DFT results

compound, symmetry, case, functional, result
tungsten titanium tin sulfide (WTiSn2S8), "C2/m, no. 12", -, N12, DOS near EF (about ±0.4 eV) 0.419 states/eV per atom
ordered W0.5Mo0.5, "P2_1/m, no. 11", -, r2SCAN+SOC, DOS near EF (about ±0.4 eV) 0.503 states/eV per atom
intermetallic Sc8Zr2ZnHg, "I4/mmm, no. 139", -, PBEsol, DOS near EF (about ±0.4 eV) 1.350 states/eV per atom
Pb2SiC3, "P3m1, no. 156", -, rev-vdW-DF2, DOS near EF (about ±0.4 eV) 0.143 states/eV per atom
SnHfS2Se2, "Cm, no. 8", -, LDA, DOS near EF (about ±0.4 eV) 0.256 states/eV per atom
intermetallic TiIr, "Cmmm, no. 65", -, PBEsol+SOC, DOS near EF (about ±0.4 eV) 0.783 states/eV per atom
Cu3SrS2O2, "Amm2, no. 38", -, r²SCAN, DOS near EF (about ±0.4 eV) 0.322 states/eV per atom; highest Gamma-point phonon wavenumber of the calculated cell 432.4 cm-1
Ti2Hf2SSe7, "P3m1, no. 156", ε_biax = +1% in the (0001) plane, rVV10, DOS near EF (about ±0.4 eV) 0.318 states/eV per atom; E_strain 1.785 meV atom⁻¹; mean in-plane stress σ∥ (positive = tensile) 1.189 GPa